First-principles data

r²SCANh gives Be3S4Te2Zn3 (P3m1) (+1.5% biaxial strain in (0001), no Poisson relaxation) a calculated smallest direct gap of 2.368 eV.
DFT (PBEsol) predicts that CsRb3S2 (P-4m2) has a calculated smallest direct gap of 1.978 eV.